Computed values

formula & case & method & volume per cation site [Å³] & mean in-plane stress (positive if tensile) [GPa] \\
\hline
HfO$_{2}$ in the antipolar Pbca structure with a cation-site Ce doping level of 6.25% & clamped to the polar phase's (001) plane at +3% biaxial strain, in its own lowest orientation, one quasi-random Hf30Ce2O64 cell & r2SCAN+rVV10 & 34.45 & 11.5 \\